Simulation summary

Task: estimate the r2SCAN+rVV10 result for Pm-3m Ti3AlN(111) on R-3 MgPdF6(0001) (remark: this method failed a lab check: work of separation).
Answer: W_sep 6.90 J m⁻²

Task: estimate the r2SCAN+rVV10 with HSE06 band edges result for the tetragonal CuAl2 (101)/orthorhombic LaAsTe (001) interface (remark: this method failed a lab check: a barrier's change between two metals on one substrate).
Answer: n-type barrier height 0.0764 eV and p-type barrier height 0.379 eV

Task: estimate the r2SCAN with HSE06 band edges result for MoSi2 on Ga2AsSb(001) (remark: this method failed a lab check: a barrier's change between two contacts on one III–V crystal; this method failed a lab check: a barrier's change between two nitrides or other such compounds on Si or Ge).
Answer: n-type barrier height 0.217 eV and p-type barrier height 0.194 eV

Task: estimate the r2SCAN+rVV10 result for 1L-MoTeSe/1L-MoS2.
Answer: E_bind 17.6 meV Å⁻², interlayer separation 3.44 Å and potential step due to the interface dipole -0.0177 eV